Formula  Symmetry  Case  Theory  Remark  Result
Li₃AsSSe₃  Amm2, #38  Cm configuration, 42% heteroatomic pairs  SCAN  doubtful: it includes the strain energy of another functional's geometry  formation energy from the elements -0.70 eV atom⁻¹
europium(III) oxybromide (EuOBr)  P4/nmm, #129  ε = +2.4% along [001], all other strain components zero  rev-vdW-DF2  -  density of states within about 0.2 eV of the Fermi energy 1.838 states/eV per atom; DOS spin polarization near EF 100 %; maximum site-projected spin moment 6.089 Bohr magnetons; strain-induced change in total energy 0.302 meV/atom; longitudinal stress in uniaxial tension (+) or compression (−) 0.409 GPa
Nb₂Co₃Cu  R3̄m, #166  under biaxial strain of -2% in the (101̄0) plane  MVS  -  density of states within about 0.2 eV of the Fermi energy 1.266 states/eV per atom
rock-salt plutonium bismuthide  -  -  LDA (VWN)  -  magnetic moment per atom 2.53 Bohr magnetons per atom
Mo₂CrPtN  P4/mmm, #123  -  MN15-L  doubtful  magnetic moment per atom 0.19 Bohr magnetons per atom
Ta₂MnPt₉  P4/mmm, #123  -  SevenNet-l3i5 (machine-learned potential)  -  G_VRH 59.10 GPa; VRH-averaged elastic modulus E 163.2 GPa; C11 306.1 GPa; C12 203.3 GPa; C13 187.2 GPa; C33 288.0 GPa
MgYAu₂  P6₃/mmc, #194  -  DFT (PBEsol)  -  density of states within about 0.2 eV of the Fermi energy 0.621 states/eV per atom; G_VRH 34.93 GPa; VRH-averaged elastic modulus E 93.50 GPa; C11 140.6 GPa; C12 76.79 GPa; C13 66.59 GPa
MnTiSb₂  P3̄m1, #164  parallel spins  hybrid DFT (HSE06)  -  magnetic moment per atom 1.12 Bohr magnetons per atom